{"compound": "film of ZrSi(010) on Sr3P4(010)", "method": "r2SCAN+rVV10 with HSE06 band edges", "remark": "this method failed a lab check: a barrier's change between two metals on one substrate", "electron barrier [eV]": 0.676, "hole barrier [eV]": 0.825}
{"compound": "film of ZrTe(10-11) on Cu2O(110)", "method": "r2SCAN+rVV10 with HSE06 band edges", "remark": "this method failed a lab check: a barrier's change between two metals on one substrate", "electron barrier [eV]": 0.630, "hole barrier [eV]": 1.32}
{"compound": "film of TiN(100) on YBO3(100)", "method": "r2SCAN+rVV10 with HSE06 band edges", "remark": "this method failed a lab check: a barrier's change between two metals on one substrate", "electron barrier [eV]": 2.86, "hole barrier [eV]": 4.26}
{"compound": "P42/mnm RuO2(100) on F-43m BeTe(110)", "method": "r2SCAN+rVV10 with HSE06 band edges", "remark": "this method failed a lab check: a barrier's change between two metals on one substrate", "electron barrier [eV]": 1.80, "hole barrier [eV]": 0.582}
{"compound": "film of Cu3Ge(100) on ZnF2(100)", "method": "r2SCAN+rVV10 with HSE06 band edges", "remark": "this method failed a lab check: a barrier's change between two metals on one substrate", "electron barrier [eV]": 1.62, "hole barrier [eV]": 4.54}
{"compound": "film of CoSn2(110) on MgSb2O6(101)", "method": "r2SCAN+rVV10 with HSE06 band edges", "remark": "this method failed a lab check: a barrier's change between two metals on one substrate", "electron barrier [eV]": 0.447, "hole barrier [eV]": 2.83}
{"compound": "Mo(110) on HfSiO4(100) (zircon structure)", "method": "r2SCAN+rVV10 with HSE06 band edges", "electron barrier [eV]": 2.53}
{"compound": "film of TiAl(110) on Li3Sb(100), lattice match 2", "method": "r2SCAN+rVV10 with HSE06 band edges", "remark": "this method failed a lab check: a barrier's change between two metals on one substrate", "electron barrier [eV]": 0.169, "hole barrier [eV]": 0.859}
{"compound": "V(110) on Sr-ended SrHfO3(010) (orthorhombic perovskite structure)", "method": "r2SCAN+rVV10 with HSE06 band edges", "electron barrier [eV]": 1.29}
{"compound": "film of HoTl(110) on AlN(11-20)", "method": "r2SCAN+rVV10 with HSE06 band edges", "remark": "this method failed a lab check: a barrier's change between two metals on one substrate; 4f levels left out", "electron barrier [eV]": 2.41, "hole barrier [eV]": 3.23}
{"compound": "P-3m1 HfTe2(0001) on R-3c Al2O3(0001)", "method": "r2SCAN+rVV10 with HSE06 band edges", "remark": "this method failed a lab check: a barrier's change between two metals on one substrate", "electron barrier [eV]": 6.13, "hole barrier [eV]": 2.06}
{"compound": "film of Ti2AlN(10-10) on SnO2(101), lattice match 3", "method": "r2SCAN+rVV10 with HSE06 band edges", "remark": "this method failed a lab check: a barrier's change between two metals on one substrate", "electron barrier [eV]": -0.276, "hole barrier [eV]": 3.13}
{"compound": "film of Ag(111) on SnO2(110), lattice match 4", "method": "r2SCAN+rVV10 with HSE06 band edges", "remark": "this method failed a lab check: a barrier's change between two metals on one substrate", "electron barrier [eV]": -0.196, "hole barrier [eV]": 3.05, "measured": "Ag on SnO2: Schottky barrier for electrons 0.65 eV (298 K, photoresponse)"}
{"compound": "LaGe/Si(110) stack", "method": "r2SCAN with HSE06 band edges", "electron barrier [eV]": 0.465, "hole barrier [eV]": 0.654}
{"compound": "Er3Si5/CdSe(000-1) stack", "method": "r2SCAN with HSE06 band edges", "remark": "this method failed a lab check: a barrier's change between two contacts on one III–V crystal; this method failed a lab check: a barrier's change between two nitrides or other such compounds on Si or Ge; 4f levels left out", "electron barrier [eV]": -0.860, "hole barrier [eV]": 2.27}
{"compound": "amorphous Lu0.7Al0.3O0.91N0.39 on 4H-SiC", "method": "r2SCAN with hybrid band edges", "remark": "a learned potential made the glass; this method failed a lab check: barrier for electrons", "electron barrier [eV]": -0.0820}